First-principles data

Compound & Symmetry & Case & Functional & Remark & Result \\
\hline
intermetallic TiMn$_2$Ga & Fm$\bar{3}$m & - & r²SCAN & doubtful & density of states within about 0.2 eV of the Fermi level 0.707 states/eV per atom; mean Fermi velocity 4.161 10⁵ m/s; spin polarisation near the Fermi level -27.05 %; largest spin moment on one atom 3.259 μB \\
hafnium iridium antimonide HfIrSb & F$\bar{4}$3m & using the TiIrSb cell parameters & HSE06 & - & calculated smallest direct gap 2.697 eV \\
ordered Hg$_{0.5}$Cd$_{0.25}$Zn$_{0.25}$Te & I$\bar{4}$ & - & r2SCAN+D4 & - & volume 33.1 Å³ per atom \\
intermetallic Ti$_3$Pt$_2$Ga & P4/mmm & - & HSE06 & - & density of states within about 0.2 eV of the Fermi level 0.733 states/eV per atom \\
Ag2SbTe & P-6m2 & - & HSE06 & - & calculated band gap 0.00 eV \\
orthorhombic Ga$_{2}$BaSeSTe$_{2}$ & Ama2 & - & r²SCAN & - & static dielectric constant 10.7 \\
Cs4PdPtH4 & Cmmm & - & HSE06 & - & calculated band gap 1.89 eV \\
iridium gallium boride Ir$_3$Ga$_2$B & Pmm2 & - & PET-OMat-S (machine-learned potential) & - & volume 13.5 Å³ per atom \\